Crystal & Symmetry & Theory & E$_{f}$ [eV/atom] \\
\hline
NaNi$_{2}$As$_{2}$ (sodium nickel arsenide) & C2/m, #12 & DFT (r2SCAN) & -0.40 \\
TbIrSb (terbium iridium antimonide) & F$\bar{4}$3m, #216 & DFT (r2SCAN) & -0.94 \\
LuAuO4 & Cmmm & r²SCAN+rVV10 & -1.54 \\
Ba-Al compound BaAl$_{3}$ & R$\bar{3}$m, #166 & DFT (r2SCAN) & -0.21 \\
Heusler InMgPd$_{2}$ & - & DFT (r2SCAN) & -0.70 \\
CuHgIO$_{6}$ & C2/m, #12 & r²SCAN+rVV10 & -0.34 \\
Li$_{2}$O$_{4}$Rb$_{2}$Si & P$\bar{1}$, #2 & DFT (r2SCAN) & -2.35 \\
La2O2(SO4) & C2/c & DFT (r2SCAN) & -2.96 \\
K-Li-Pt compound KLiPt & P4/nmm, #129 & r²SCAN+rVV10 & -0.15 \\
La-Ir-Zn compound LaIrZn & Pnma, #62 & DFT (r2SCAN) & -0.68 \\
SmAgSe$_{2}$ (samarium silver selenide) & P$\bar{4}$2$_{1}$m, #113 & r²SCAN+rVV10 & -1.42 \\
Ba$_{2}$CaBiO$_{6}$ (barium calcium bismuth oxide) & R$\bar{3}$, #148 & DFT (r2SCAN) & -2.25 \\
dilithium tetrachlorozincate & I4/mmm, #139 & DFT (r2SCAN) & -1.73 \\
caesium lithium tungstate & P31c, #159 & DFT-PBEsol & -2.27 \\
Li$_{3}$MgTcO$_{6}$ (lithium magnesium technetium oxide) & C2, #5 & r²SCAN+rVV10 & -2.05 \\
Pd$_{5}$AlP (palladium aluminum phosphide) & P4/mmm, #123 & DFT (r2SCAN) & -0.68 \\